First-principles data

Task: estimate the r²SCAN+rVV10 result for In4BN4Sb [R3m].
Answer: crystallographic density D_x 6.542 g/cm³, average nearest-neighbor distance 2.042 Å, lattice constant a 3.301 Å, lattice parameter c 52.27 Å and mean B-site bond distance (CN = 4) 1.843 Å

Task: estimate the DFT (r2SCAN) result for Sc2MnIr3 [P-3m1].
Answer: crystallographic density D_x 12.63 g/cm³, average nearest-neighbor distance 2.701 Å, lattice constant a 4.478 Å, lattice parameter c 5.462 Å and average Ir-site bond length (first coordination sphere) 2.880 Å

Q: What does DFT (PBEsol) give for Sr2GeO4 (strontium orthogermanate) [I4/mmm]?
A: The crystallographic density D_x is 5.723 g/cm³, the average nearest-neighbor distance is 2.069 Å, the lattice constant a is 3.837 Å, the lattice parameter c is 12.29 Å and the mean Ge-site bond distance (CN = 6) is 1.913 Å.

Task: estimate the DFT (r2SCAN) result for AgCu7O4 [C2/m].
Answer: crystallographic density D_x 6.337 g/cm³, average nearest-neighbor distance 1.862 Å, lattice constant a 6.305 Å, lattice constant b 5.862 Å, lattice parameter c 8.819 Å and β angle of the conventional unit cell 97.46 °

Q: What does DFT (r2SCAN) give for Rb2WBr2I4 [I4/mmm]?
A: The crystallographic density D_x is 4.907 g/cm³, the average nearest-neighbor distance is 2.924 Å, the lattice constant a is 8.189 Å, the lattice parameter c is 10.32 Å and the mean W-site bond distance (CN = 6) is 2.677 Å.

Q: What does DFT (r2SCAN) give for Ca2TaO4 [I4/mmm]?
A: The crystallographic density D_x is 5.695 g/cm³, the average nearest-neighbor distance is 2.064 Å, the lattice constant a is 3.979 Å, the lattice parameter c is 11.97 Å and the mean Ca-site bond distance (CN = 9) is 2.679 Å.

Q: What does DFT (r2SCAN) give for RuRh2In3 [I4/mmm] (I4/mmm-ordered, unlike-pair fraction 56%)?
A: The crystallographic density D_x is 10.94 g/cm³, the average nearest-neighbor distance is 2.766 Å, the lattice constant a is 4.527 Å and the lattice parameter c is 19.29 Å.

Task: estimate the DFT (r2SCAN) result for RbKNaBi [P63mc].
Answer: crystallographic density D_x 3.551 g/cm³, average nearest-neighbor distance 3.555 Å, lattice constant a 5.772 Å, lattice parameter c 11.56 Å and mean Bi-site bond distance (CN = 3) 3.332 Å

Q: What does DFT (r2SCAN) give for Re2Co3Zn [P-3m1]?
A: The crystallographic density D_x is 13.59 g/cm³, the average nearest-neighbor distance is 2.513 Å, the lattice constant a is 4.142 Å, the lattice parameter c is 10.11 Å and the average Re-site bond length (first coordination sphere) is 2.675 Å.

Q: What does DFT (r2SCAN) give for Ba2Ir2Al7Sn [P2/m]?
A: The crystallographic density D_x is 6.037 g/cm³, the average nearest-neighbor distance is 2.692 Å, the lattice constant a is 7.822 Å, the lattice constant b is 4.173 Å, the lattice parameter c is 8.162 Å and the β angle of the conventional unit cell is 93.66 °.

Task: estimate the DFT (r2SCAN) result for CdHgSe2 [P4/mmm].
Answer: crystallographic density D_x 8.345 g/cm³, average nearest-neighbor distance 2.858 Å, lattice constant a 4.049 Å, lattice parameter c 5.715 Å and mean Se-site bond distance (CN = 6) 2.861 Å

Q: What does hybrid DFT (HSE06) give for CsCN5O2 [Cc]?
A: The crystallographic density D_x is 2.554 g/cm³, the average nearest-neighbor distance is 1.496 Å, the lattice constant a is 12.59 Å, the lattice constant b is 5.554 Å, the lattice parameter c is 9.215 Å and the β angle of the conventional unit cell is 94.99 °.